Simulation summary

second transition state of the H3PO4 wet etch step cutting the Ti-N bond of TiF3-NH2, a cluster standing in for the oxidised surface of titanium nitride, 3 further explicit waters, etchant at 1 mol/L, a path on which the metal first binds the new group; at this point: H transfer by ωB97M-V/SMD//B3LYP-D4 -> Wiberg bond index (WBI) for the Ti-N bond to the departing group 0.39, intrinsic atomic orbital (IAO) charge on the Ti center 1.59 e, IAO atomic charge on the departing N atom -0.79 e